DFT results

r2SCAN+rVV10 predicts that SiH(NMe2)3 adsorbed on bare W(110) (coverage 0.88 per nm², intact) (remark: at best metastable, as a reacted form is lower in r2SCAN+rVV10) has a shortest interfacial N-W bond, adsorbate N to substrate W of 2.27 angstrom, a largest change in Si-N bond length on adsorption of 0.152 angstrom, a largest change in Si-H bond length on adsorption of 0.045 angstrom and a largest change in C-N bond length on adsorption of 0.034 angstrom.